Calculations on the gas-phase reaction Ru(guan)2 → Ru(guan) + guan (guan: N,N'-diisopropyl-2-dimethylamidoguanidinato) with a collision-limit estimate on ωB97M(2)//PBE0-D3(BJ) (remark: not checked against measurements; a ground state's spin is unsure) yield a log10 of an upper bound on the high-pressure rate constant in s⁻¹ (200 °C) of -28.0, a log10 of an upper bound on the high-pressure rate constant in s⁻¹ (300 °C) of -19.3 and a log10 of an upper bound on the high-pressure rate constant in s⁻¹ (400 °C) of -13.2.
With optB88-vdW//rev-vdW-DF2, we obtain for SiClF2(ads) → SiClF(ads) + F(ads) on Si-terminated CoSi2(111) (remark: not checked against measurements) a reaction energy (each species adsorbed separately) of 0.47 eV.
With scalar-relativistic CCSD(T), we obtain for an isolated neutral Mg–Pd atom pair (lowest-energy state found, with respect to the isolated atoms) (remark: not checked against measurements) an interaction energy (0.2 Å apart) of 10069.2 eV, an interaction energy (0.25 Å apart) of 6176.6 eV, an interaction energy (0.3 Å apart) of 4048.5 eV, an interaction energy (0.35 Å apart) of 2811.6 eV, an interaction energy (0.4 Å apart) of 2020.9 eV and an interaction energy (0.45 Å apart) of 1457.3 eV.
With RPBE, we obtain for the Pd3Si-terminated Fe2P-type Pd2Si(0001) / 4 atomic planes of hcp Ru(0001) / Pd3Si-terminated Fe2P-type Pd2Si(0001) junction (films in order from the bottom, supercell of 3/19/3 surface cells, strained ≤ 3.3% to match, close-packed rows of each film at 3° then 3° to those of the film below, no misorientation between the two leads) (remark: the same calculation in r2SCAN missed its lab check; an idealized interface; a lower structure may exist) a work of adhesion (between the Ru and the upper Pd2Si) of 2.40 J/m².